Calculated properties

| formula | case | method | remark | result |
|---|---|---|---|---|
| tetragonal (P42/nmc) Hf0.5Zr0.5O2 with Mg on 6.25% of the cation sites and W on 6.25% of the cation sites | stress-free, one quasi-random Hf14Zr14Mg2W2O64 cell | HSE06 hybrid DFT | not checked against measurements; the tetragonal cell is distorted, and is tetragonal only on average | theoretical E_gap (counting any defect levels) 4.59 eV |
| Zn/W-codoped Hf0.5Zr0.5O2 in the antipolar Pbca phase, 3.12 cation% Zn and 3.12 cation% W | stress-free, Hf15Zr15ZnWO64 SQS supercell, one configuration | r2SCAN+rVV10 | not checked against measurements | theoretical E_gap (counting any defect levels) 2.73 eV |
| tetragonal (P42/nmc) phase of ZrO2 doped with Y on 12.5% of cation sites, with 3.12% of the O sites vacant for charge compensation | +2% biaxial strain relative to the polar phase's (111) plane, lowest-energy orientation for this phase, one Zr28Y4O62 SQS cell | r2SCAN+rVV10 | not checked against measurements; the tetragonal cell is distorted, and is tetragonal only on average | theoretical E_gap (counting any defect levels) 4.32 eV |
| polar orthorhombic (Pca21) Hf0.5Zr0.5O2 with Sr on 3.12% of the cation sites, compensating vacancies on 1.56% of the O sites and uncompensated vacancies on 1.56% of the O sites | stress-free, one quasi-random Zr16Hf15SrO62 cell | r2SCAN meta-GGA | not checked against measurements | theoretical E_gap (counting any defect levels) 1.67 eV |
| tetragonal (P42/nmc) phase of Hf0.5Zr0.5O2 doped with Ho on 18.8% of cation sites, with 4.69% of the O sites vacant for charge compensation | stress-free, Hf13Zr13Ho6O61 SQS supercell, one configuration | HSE06 on r2SCAN+rVV10 geometries | not checked against measurements; the tetragonal cell is distorted, and is tetragonal only on average; nearer to cubic than to tetragonal; 4f levels left out | theoretical E_gap (counting any defect levels) 5.55 eV |
| bilayer of GaSe-type In2SSe (S-In-In-Se from the bottom) on InSe in AbbA BaaB stacking | atomic planes listed from the bottom, A/B/C for anions, layers strained to share one in-plane unit cell | rev-vdW-DF2 | not checked against measurements | theoretical E_gap 1.02 eV |
| wurtzite GaN alloyed with Zn and Ti at 16.7% and 16.7% of the cation sites, respectively | (0001) film biaxially strained by 0%, one Ga32Zn8Ti8N48 SQS, P reversal in 48 f.u., lowest path found, path unconstrained | HSE06 on r2SCAN+rVV10 geometries | - | theoretical E_gap (at the transition state) 2.27 eV |
| bilayer of MoSiGeN4 (N-Si-N-Mo-N-Ge-N from the bottom) in AbBcBbA CbBaBbC stacking | stacking notation starts at the bottom, capitals mark anions | r2SCAN+rVV10 | not checked against measurements | theoretical E_gap 0.97 eV |
| polar o-Hf0.5Zr0.5O2 co-doped on the cation sublattice with La (6.25%) and Ta (6.25%) | (001) film biaxially strained by -2%, one Hf14Zr14La2Ta2O64 SQS, P reversal in 32 f.u., lowest path found, path unconstrained | HSE06 on r2SCAN+rVV10 geometries | - | theoretical E_gap (at the transition state) 5.42 eV |
| polar Pca2₁ Hf0.5Zr0.5O2 with anion-site N at 3.12% and charge-compensating O vacancies at 1.56% of the O sites | (111) layer under equibiaxial strain of -2%, one Hf16Zr16O61N2 special quasi-random cell, domain-wall-free polarization reversal through the tetragonal phase | HSE06 on r2SCAN+rVV10 geometries | the tetragonal structure is distorted | theoretical E_gap (at the transition state) 4.80 eV |
| perovskite BaZrO3 with 1 W for Zr and 1 Ba vacancy in 8 formula units | lowest arrangement found, stress-free, space group R3m | HSE06 on r2SCAN+rVV10 geometries | not checked against measurements | theoretical E_gap 3.78 eV |
| vacancy-compensated Be-doped Pca2₁ HfO2, Be on 3.12% of cation sites and vacancies on 1.56% of O sites | (111) film biaxially strained by 0%, one Hf31BeO63 SQS, P reversal in 32 f.u., lowest path found, path unconstrained | HSE06 on r2SCAN+rVV10 geometries | - | theoretical E_gap (at the transition state) 6.00 eV |
| ZnO (wurtzite), Ca content 8.33% of cation sites | (0001) film, equibiaxial strain 0%, one SQS realization, cell contents Zn44Ca4O48 | HSE06 on r2SCAN+rVV10 geometries | this method missed its lab check | theoretical E_gap (counting any defect levels) 2.79 eV |
| polar orthorhombic (Pca21) HfO2 with Ba on 6.25% of the cation sites and Nb on 12.5% of the cation sites | stress-free, one quasi-random Hf26Nb4Ba2O64 cell | HSE06 on r2SCAN+rVV10 geometries | not checked against measurements | theoretical E_gap (counting any defect levels) 3.80 eV |
| orthorhombic antipolar Hf0.5Zr0.5O2 (space group No. 61, Pbca) containing sodium on 6.25% of its cation sites and charge-balancing oxygen vacancies on 4.69% of its O sites | stress-free, Hf15Zr15Na2O61 SQS supercell, one configuration | HSE06 on r2SCAN+rVV10 geometries | not checked against measurements | theoretical E_gap (counting any defect levels) 5.35 eV |
| monoclinic (P21/c) Hf0.5Zr0.5O2 with S on 1.56% of the anion sites | stress-free, Hf16Zr16O63S SQS supercell, one configuration | HSE06 on r2SCAN+rVV10 geometries | not checked against measurements | theoretical E_gap (counting any defect levels) 4.52 eV |
| BaZrO3 perovskite with 2 Y on Ba sites and 1 barium vacancy per 8 f.u. | lowest-energy configuration found, zero stress, space group Pmm2 | HSE06 on r2SCAN+rVV10 geometries | not checked against measurements | theoretical E_gap 5.07 eV |
| bilayer of GaSe-type GaInS2 (S-In-Ga-S from the bottom) on SnS2 in AbC BaaB stacking | atomic planes listed from the bottom, A/B/C for anions, layers strained to share one in-plane unit cell | optB86b-vdW | not checked against measurements | theoretical E_gap 1.14 eV |
| zinc blende ZnS with Cd on 8.33% of the cation sites | stress-free, one quasi-random Zn44Cd4S48 cell | HSE06 on r2SCAN+rVV10 geometries | this method missed its lab check | theoretical E_gap (counting any defect levels) 3.26 eV |
| antiparallel MgCl2/HfS2 heterobilayer with AbC AcB stacking (MgCl2 on top) | atomic planes listed from the bottom, A/B/C for anions, layers strained to share one in-plane unit cell | HSE06 on r2SCAN+rVV10 geometries | not checked against measurements | theoretical E_gap 2.07 eV |
| vacancy-compensated Tm-doped Pca2₁ Hf0.5Zr0.5O2, Tm on 18.8% of cation sites and vacancies on 4.69% of O sites | stress-free, Hf13Zr13Tm6O61 SQS supercell, one configuration | HSE06 on r2SCAN+rVV10 geometries | not checked against measurements; the polar phase is strongly distorted; 4f levels left out | theoretical E_gap (counting any defect levels) 4.91 eV |
| tetragonal (P42/nmc) phase of HfO2 doped with Ca on 6.25% of cation sites, with 3.12% of the O sites vacant for charge compensation | -2% biaxial strain relative to the polar phase's (001) plane, lowest-energy orientation for this phase, one Hf30Ca2O62 SQS cell | HSE06 on r2SCAN+rVV10 geometries | not checked against measurements; the tetragonal cell is distorted, and is tetragonal only on average | theoretical E_gap (counting any defect levels) 5.72 eV |
| ZnO (wurtzite), Ca content 25% of cation sites | Zn36Ca12O48 SQS (one configuration), (0001) film strained biaxially by -1%, homogeneous +P to -P or reverse switching through the layered hexagonal structure | HSE06 on r2SCAN+rVV10 geometries | - | theoretical E_gap (at the transition state) 3.15 eV |
| layered hexagonal ZnO co-doped with 16.7 cat% Li and 16.7 cat% Sc, held flat | stress-free, Zn32Li8Sc8O48 SQS supercell, one configuration | HSE06 on r2SCAN+rVV10 geometries | this method missed its lab check | theoretical E_gap (counting any defect levels) 2.74 eV |
| vacancy-compensated Sc-doped Pca2₁ Hf0.75Zr0.25O2, Sc on 6.25% of cation sites and vacancies on 1.56% of O sites | σ = 0, Hf23Zr7Sc2O63 SQS (one configuration), homogeneous P reversal through Pbcm, O anions traversing the metal planes | HSE06 on r2SCAN+rVV10 geometries | - | theoretical E_gap (at the transition state) 4.87 eV |
| antipolar orthorhombic (Pbca) HfO2 with Ca on 6.25% of the cation sites and Ta on 12.5% of the cation sites | stress-free, one quasi-random Hf26Ta4Ca2O64 cell | r2SCAN meta-GGA | not checked against measurements | theoretical E_gap (counting any defect levels) 3.65 eV |
| rs-GaN with 25 cation% Mg and 8.33 cation% Mo | stress-free, Ga32Mg12Mo4N48 SQS supercell, one configuration | HSE06 on r2SCAN+rVV10 geometries | this method missed its lab check | theoretical E_gap (counting any defect levels) 1.98 eV |
| polar orthorhombic (Pca21) ZrO2 with Y on 3.12% of the cation sites and Cl on 1.56% of the anion sites | stress-free, Zr31YO63Cl SQS supercell, one configuration | HSE06 hybrid DFT | not checked against measurements | theoretical E_gap (counting any defect levels) 5.40 eV |
| polar orthorhombic (Pca21) ZrO2 with uncompensated vacancies on 3.12% of the O sites | (111) film at 0% biaxial strain, Zr32O62 cell, lowest unconstrained path found for polarization reversal in 32 formula units | HSE06 on r2SCAN+rVV10 geometries | - | theoretical E_gap (at the transition state) 1.94 eV |
| bilayer heterojunction with a HfS2 top layer and a polar CuBiP2S6 bottom layer | √3×√3 HfS2 on the Cu side of the 1×1 polar layer, rotated 30°, polar layer strained to match and polarized toward the interface | r2SCAN+rVV10 | not checked against measurements | theoretical E_gap 0.95 eV |
| lanthanum-substituted HfO2 in the ferroelectric o-phase (Pca21) with a cation doping level of 12.5%, a compensating vacancy concentration of 3.12% of O sites and sequential dopant filling of adjacent (001) cation layers | stress-free conditions, Hf28La4O62 computational cell, 32 formula units reversing polarization by the lowest-barrier unconstrained path located | HSE06 on r2SCAN+rVV10 geometries | the polar phase is strongly distorted | theoretical E_gap (at the transition state) 4.79 eV |
| Ruddlesden-Popper-type Sr5Ti4O13 in which Sr is partly replaced by La and Na (2 and 2, respectively, per 2 formula units) | lowest-energy configuration found, zero stress, space group P1 | DFT-LDA | not checked against measurements | theoretical E_gap 2.04 eV |